First-principles data

Within r2SCAN, the (213) surface of Sc2TiPt3 (P4/mmm) is found to have a work function of 3.59 eV.
Within r²SCAN+rVV10, LiGeSbSe3 (P2_1/c, #14) is found to have a volume of 23.5 Å³ per atom.
Within PBEsol, Lu4SiS3 (I4/mmm, #139) is found to have a formation energy of -1.72 eV per atom.
Within r2SCAN, the (110) surface plane of vanadium cobalt boride V3Co20B6 (Fm-3m, #225) is found to have a surface energy of 2.82 J/m².
the nickel iridium silicide NiIrSi (Pnma, #62) was studied in r2SCAN, where its density equals 12.66 g/cm³, its energy above competing phases equals 48 meV/atom and its states at Fermi level equals 0.65 per eV per atom.
Within PBEsol, the (11-23) surface plane of Ta-V-Mn compound Ta2V3Mn (R-3m, #166) (non-spin-polarized) is found to have a work function of 4.11 eV.
Within r²SCAN+U, the lutetium molybdenum oxide Lu2Mo4O15 (P-1, #2) is found to have a density of 5.35 g/cm³ and an energy above competing phases of 11 meV/atom.
Ge6SiO8 (F-43m, #216) was studied in HSE06, where its computed band gap equals 3.32 eV.
Cs3Hg2MnCl9 (R-3m) was studied in r²SCAN+rVV10, where its magnetic moment equals 0.00 μB per atom.
The (21-30) surface plane of technetium iron silicide Tc3Fe2Si3 (P6_3/mcm, #193) was studied in r2SCAN, where its work function equals 4.84 eV.
D03 Fe3Co (Fm-3m) was studied in r2SCAN, where its largest atomic moment equals 2.87 μB, its magnetisation equals 2.48 T, its size of the spin polarisation at Fermi level equals 21 % and its lead of parallel spins over the best other order equals 290 meV per magnetic atom. Experimentally, Fe3Co (phase not stated) has a saturation magnetisation of 2.504 T (298 K).
the cesium niobium nitride CsNbN2 (Fd-3m, #227) was studied in r2SCAN, where its density equals 4.79 g/cm³, its energy above competing phases equals 9 meV/atom and its cohesive energy equals 5.17 eV/atom.
Within r2SCAN, the magnesium manganese aluminum oxide MgMnAlO4 (Imma, #74) is found to have a computed band gap of 0.70 eV.
potassium metathioborate (R-3c, #167) was studied in an optimally tuned hybrid, where its computed band gap equals 5.00 eV.
Within r2SCAN, the (11-20) surface of Pt2InBi (P-6m2) is found to have a work function of 4.39 eV.
Within PBEsol, the copper tin arsenide CuSn2As3 (Cc, #9) is found to have a magnetic moment of 0.00 μB per atom.
Within the study of a defect (r²SCAN+rVV10, against HSE06's band edges), the Ag_i defect in gallium selenide Ga2Se5 (C2/m, #12) is found to have a defect's formation energy in mid-gap, under the growth that favours it of 0.69 eV and an interstitial's formation energy in mid-gap, from its element of 0.36 eV.
Within r²SCAN+rVV10, Ag3SeF2 (Immm, #71) is found to have a computed band gap of 0.00 eV.
the potassium niobium sulfide K3NbS4 (Pnma, #62) was studied in r²SCAN+rVV10, where its density equals 2.45 g/cm³, its energy above competing phases equals -157 meV/atom and its cohesive energy equals 4.18 eV/atom.
Within r2SCAN, La3LuSe6 (Pnnm) is found to have a bulk modulus of 63 GPa.
Within HSE06, the magnesium tin selenide Mg2SnSe4 (Pnma, #62) is found to have a computed least direct gap of 2.37 eV and a computed band gap with spin-orbit coupling of 2.22 eV.
Within r²SCAN with the RPA's correction, NiPd2 (I4/mmm) is found to have a mean energy of a set of vacancies with the RPA's correction of 1.72 eV.
Within r2SCAN, the (103) surface plane of calcium copper silicide CaCu2Si2 (I4/mmm, #139) is found to have an adsorption energy of H by r2SCAN of -0.54 eV, an adsorption energy of CH3 by r2SCAN of 0.04 eV and an adsorption energy of H less that of CH3 by r2SCAN of -0.58 eV.
ordered Hg0.6Zn0.4Se0.8S0.2 (Imm2, #44) was studied in r²SCAN+rVV10, where its formation energy equals -0.45 eV per atom.